PBE+D3(BJ) gives a two-dimensional crystal of stannic sulfide (SnS2) (two layers, parallel, S over S) an interlayer binding energy Eb of the two sheets of 0.188 J m-2.
vdW-DF-C09 predicts that a two-dimensional crystal of BiSbSe3 (two layers, parallel, Se over Sb) has an interlayer binding energy Eb of the two sheets of 0.363 J m-2.
rev-vdW-DF2 predicts that a two-dimensional crystal of tungsten(IV) sulfide (WS2) (two layers, turned 180°, S over W) has an interlayer binding energy Eb of the two sheets of 0.365 J m-2.